{"compound": "wurtzite aluminium nitride", "space_group": "P6_3mc", "system": "Ti–Zr complex (Ti_Al–Zr_Al), charge +1, spin 1/2, about Cs symmetry, nucleus: Al with 4 N at 1.87 to 1.90 Å, 2.96 Å from the atom with the most spin, mean of 2 alike", "method": "r²SCAN on HSE06 geometries", "remark": "the isotropic part lacks core polarization", "isotropic ²⁷Al hyperfine coupling a [MHz]": 3.67, "axial ²⁷Al hyperfine coupling b (A∥ = a + 2b) [MHz]": 0.56}
{"compound": "α-aluminium oxide", "space_group": "R-3c", "system": "Mg–Mg complex (Mg_Al–Mg_Al), charge -1, spin 1/2, about C1 symmetry, nucleus: Al with 6 O at 1.83 to 1.95 Å, 1.95 Å from the atom with the most spin", "method": "PBEsol on HSE06 geometries", "remark": "the isotropic part lacks core polarization", "isotropic ²⁷Al hyperfine coupling a [MHz]": -10.4, "axial ²⁷Al hyperfine coupling b (A∥ = a + 2b) [MHz]": 0.48}